Simulation summary

SrZrSbAsO8 (space group Cm) | AM05 (remark: doubtful) | hole eff. mass (directional harmonic avg.) 4.380 m₀
C$_{28}$H$_{24}$N$_{2}$O$_{4}$Se$_{4}$ (space group P$\bar{1}$, triclinic) | r2SCAN+rVV10 (remark: doubtful) | electron effective mass m* 2.05 m₀
PtCo$_{2}$PdNi$_{4}$ (space group Pmmm, orthorhombic) | r²SCAN (remark: doubtful: it includes the strain energy of another functional's geometry) | formation energy -0.02 eV/atom
ZrV$_{2}$WN$_{2}$ (space group P4mm, tetragonal) | HSE06 | electronic DOS in a window of about ±0.4 eV centered on the Fermi energy 0.380 states/eV per atom